First-principles data

r2SCAN+SOC gives a Cu-for-Zn substitution (Cu(Zn)) (next to 2 Zn) in triclinic Sr3Zn3Ga (space group P-1) (substitution level 1/12) (remark: doubtful: it includes the strain energy of another functional's geometry) an energy of substitution of 0.4 eV.
DFT (r2SCAN) gives a Ga-for-Zn substitution (Ga(Zn)) in B2 ZrZn (substitution level 1/16) an energy of substitution of -0.5 eV.
TM gives a Pb-for-In substitution (Pb(In)) in monoclinic Ag3In (space group C2/m) (substitution level 1/8) (remark: doubtful: it includes the strain energy of another functional's geometry) an energy of substitution of 0.8 eV.
DFT (r2SCAN) gives an O-for-F substitution (O(F)) in hexagonal LaSF (space group P-6m2) (substitution level 1/18) an energy of substitution of 3.0 eV.
SCAN predicts that a Na-for-Ca substitution (Na(Ca)) in tetragonal Ca2TeF2 (space group I4/mmm) (substitution level 1/10) (remark: doubtful: it includes the strain energy of another functional's geometry) has an energy of substitution of 2.2 eV.
DFT (r2SCAN) predicts that a Nb-for-Si substitution (Nb(Si)) in A15 Mo3Si (substitution level 1/8) has an energy of substitution of 2.2 eV.
r2SCAN+rVV10 gives Sb substituting for Sn (next to 5 S and 1 Te) in Sn4S6SeTe (space group Cm) (1 in 8) (remark: doubtful: it includes the strain energy of another functional's geometry) an energy of substitution of 1.0 eV.
SevenNet-0 (machine-learned potential) gives an As-for-O substitution (As(O)) (site 1 of 4) in monoclinic SrAl4O7 (space group C2/c) (substitution level 1/28) an energy of substitution of 7.4 eV.
SevenNet-l3i5 (machine-learned potential) gives an Au-for-Ru substitution (Au(Ru)) in tetragonal RuSn2 (space group I4/mcm) (substitution level 1/8) an energy of substitution of 0.6 eV.
DFT (r2SCAN) gives S substituting for O in Na2TlPO4 (space group I-42m) (1 in 16) (remark: doubtful) an energy of substitution of 2.6 eV.
optB88-vdW gives Pt substituting for Rh (4-fold site) in YRh6Si4 (space group P-6m2) (1 in 18) (remark: doubtful: it includes the strain energy of another functional's geometry) an energy of substitution of -0.1 eV.
DFT-PBEsol gives a Li-for-Cu substitution (Li(Cu)) in monoclinic CuFeCoGe2 (space group P2/c) (substitution level 1/6) an energy of substitution of -0.3 eV.
rSCAN predicts that a Bi-for-As substitution (Bi(As)) (next to 4 Ga) in tetragonal Ga4BAs5 (space group I-4) (substitution level 1/15) (remark: doubtful: it includes the strain energy of another functional's geometry) has an energy of substitution of 1.6 eV.
r2SCAN+D3(BJ) predicts that an Y-for-Ta substitution (Y(Ta)) in baddeleyite-type TaNO (substitution level 1/8) has an energy of substitution of 2.1 eV.
DFT-PBEsol predicts that a Be-for-Pd substitution (Be(Pd)) in pyrite-type PdN2 (substitution level 1/8) (remark: doubtful) has an energy of substitution of -0.5 eV.
DFT (r2SCAN) gives a Pb-for-Sn substitution (Pb(Sn)) in tetragonal CoSn2 (space group I4/mcm) (substitution level 1/16) an energy of substitution of 0.5 eV.